At the r²SCAN+rVV10 level, tetrakis(dimethylamido)molybdenum adsorbed on a full inhibitor layer of (dimethylamino)trimethylsilane (bound by SiMe3(NMe2) → SiC5H14N* + ½ H2; 2.0 per nm²) on clean Mo(110) surface (1.54 nm² supercell) (remark: not checked against measurements) shows a molecular adsorption energy (negative if bound) of -0.62 eV.
At the r²SCAN+rVV10 level, dicobalt hexacarbonyl tert-butylacetylene adsorbed on W(110), with half a layer of O in threefold hollows (2×1) (coverage 0.59 × 10¹⁴ cm⁻², molecular state) (remark: a bond of the surface opens) shows a net Bader charge on the adsorbate of -2.23 e and a work function change on adsorption of -0.15 eV.
According to transition-state theory on rev-vdW-DF2//r²SCAN+rVV10, the reaction CH3S* + H* → MeSH at a full inhibitor layer of methanethiol (bound by MeSH + OH* → CH3S* + H2O; 4.5 per nm²) on amorphous Al2O3 with 7.2 OH per nm² (1.11 nm² cell) (remark: r2SCAN+rVV10 missed its lab check on layers' densities and losses; an unconfirmed saddle; one patch of a glass that a learned potential made; the slab has a lower form; with estimated vibrations) has a Arrhenius activation energy of the forward reaction (250 °C) of 0.94 eV, a log10 of the rate constant of the forward reaction in s⁻¹ (250 °C) of 4.4 and a log10 of the reverse rate constant in s⁻¹ (250 °C) of 11.7.
At the scalar-relativistic MP2 level, an isolated pair of neutral Ni and La atoms (lowest electronic state found, classical scattering by the repulsive part of the potential, by centre-of-mass energy) (remark: not checked against measurements; less sure, as one determinant describes the pair poorly; far from CCSD(T), as second order isn't enough) shows a momentum-transfer cross section (at 100 eV) of 4.07 Å², a momentum-transfer cross section (at 300 eV) of 2.70 Å², a momentum-transfer cross section (at 1000 eV) of 1.56 Å² and a momentum-transfer cross section (at 3000 eV) of 0.832 Å².
According to DFT-r2SCAN, InP in #216 ((110)[1-10] shear loading, all other σij = 0) has a true shear stress (at 21% shear strain) of 3.95 GPa, a true shear stress (at 24.5% shear strain) of 4.40 GPa, a true shear stress (at 28% shear strain) of 4.81 GPa, a true shear stress (at 31.5% shear strain) of 5.18 GPa, a true shear stress (at 35% shear strain) of 5.51 GPa and a true shear stress (at 38.5% shear strain) of 5.71 GPa.
At the DFT-HSE06 level, a Zn-on-Ga antisite in ZnGaInO4 in #10 (Ga and Zn ordered in rows, charge +1, spin 1, about Cs symmetry, nucleus: In with 6 O at 2.16 to 2.23 Å, 4.68 Å from the atom with the most spin) (remark: the isotropic part lacks core polarization) shows an isotropic ¹¹⁵In hyperfine coupling a of -10.8 MHz and an axial ¹¹⁵In hyperfine coupling b (A∥ = a + 2b) of 0.23 MHz.
According to rev-vdW-DF2, the band of the N-H stretch of NH bonded to C and Hf (one mode per cell) at the reacting site after the step OH* + aniline → NHPh* + H2O on hydroxylated monoclinic HfO2(-111), with 2.3 terminal OH and 2.3 bridging OH per nm² (1.3 nm² cell) (remark: the product may have lower forms) has a mean length of the stretching bonds of 1.024 Å.
At the RPBE-D3//r²SCAN+rVV10 level, AlMe3 adsorbed on fluorinated wurtzite ZnO(10-10), with 11.9 F per nm² (coverage 0.75 per nm², intact) (remark: not checked against measurements; the surface is metastable, as it has a lower form; a bond of the surface opens) shows an adsorption energy (against half a free Al2Me6 molecule) of -1.04 eV.